DFT results

compound & space group & theory & electrons per atom (filled shells, Gd 5d) & band centre from the valence band top (filled shells, Gd 5d) [eV] & electrons per atom (filled shells, Gd 4f) & band centre from the valence band top (filled shells, Gd 4f) [eV] & electrons per atom (filled shells, Ta 5d) & band centre from the valence band top (filled shells, Ta 5d) [eV] \\
\hline
GdTa$_3$O$_9$ & C2/m, No. 12 & DFT (r2SCAN) & 1.1 & -3.28 & 7.1 & -2.89 & 2.3 & -4.15 \\